Computed values

crystal, symmetry, method, remark, net magnetization [μB per atom], expt.
Pt2Co5Ni, Immm, DFT-PBEsol, doubtful, 1.23, -
VPt₃, Pm-3m, DFT (r2SCAN), -, 0.33, "saturation moment per atom 0.0253 μB (Cu3Au type, atomically ordered)"